Calculations on Hf on Zn's site in wurtzite ZnO (P63mc) (charge +2, atom: Zn with 4 O at 1.93 to 2.09 Å, 3.3 Å from the defect) with DFT-r2SCAN yield a Bader charge of Zn (ground state) of 1.27 e and a change in the Bader charge of Zn (from the perfect crystal) of 0.00 e.
With DFT-r2SCAN, we obtain for a nearest-neighbor Zn_Ga–Si_Ga pair in monoclinic indium gallium zinc oxide (InGaZnO₄) (P2/m) (Ga and Zn ordered in rows, charge 0, atom: Zn with 5 O at 1.98 to 2.22 Å, part of the defect) a Bader charge of Zn (ground state) of 1.34 e and a change in the Bader charge of Zn (from the perfect crystal) of 0.01 e.